First-principles data

r²SCAN+U gives ZnCr2O4 (Fd-3m) a total magnetic moment per atom of 0.00 μB/atom. DFT-r2SCAN predicts that Al3VO6 (R-3) has a V/N of 8.9 A^3/atom.